Task: estimate the PBEsol on HSE06 geometries result for the La_Al-Y_Al associate in α-alumina in #167 (charge -1, spin 1/2, about C1 symmetry, nucleus: O with 3 Al at 1.78 to 1.97 Å and 1 La at 2.18 Å, 3.19 Å from the atom with the most spin).
Answer: isotropic ¹⁷O hyperfine coupling a -59.6 MHz, axial ¹⁷O hyperfine coupling b (A∥ = a + 2b) -5.35 MHz, quadrupole coupling eQVzz/h of ¹⁷O 3.61 MHz and net spin on the atom (in its Voronoi cell) 0.089 electrons

Task: estimate the HSE06 result for the Si_Zr-Ta_Zr associate in monoclinic zirconia (charge 0, spin 1/2, about C1 symmetry, nucleus: O with 3 Zr at 2.08 to 2.14 Å, 2.79 Å from the atom with the most spin) (remark: this charge is never the stable one).
Answer: isotropic ¹⁷O hyperfine coupling a -46.1 MHz, axial ¹⁷O hyperfine coupling b (A∥ = a + 2b) -4.63 MHz, quadrupole coupling eQVzz/h of ¹⁷O 0.86 MHz, field-gradient asymmetry η 0.55, net spin on the atom (in its Voronoi cell) 0.052 electrons and net s spin on the atom (in its PAW sphere) 0.005 electrons

Q: What does HSE06 give for the N_O-Sc_Hf associate in m-hafnium oxide (charge -1, spin 1/2, on the O site with 4 Hf at a mean 2.20 Å, about C1 symmetry, nucleus: O with 2 Hf at 2.04 to 2.10 Å and 1 Sc at 2.07 Å, 2.63 Å from the atom with the most spin, mean of 2 alike) (remark: this charge is never the stable one)?
A: The isotropic ¹⁷O hyperfine coupling a is -14.2 MHz, the axial ¹⁷O hyperfine coupling b (A∥ = a + 2b) is -6.28 MHz, the net spin on the atom (in its Voronoi cell) is 0.036 electrons, the net s spin on the atom (in its PAW sphere) is 0.002 electrons and the net p spin on the atom (in its PAW sphere) is 0.030 electrons.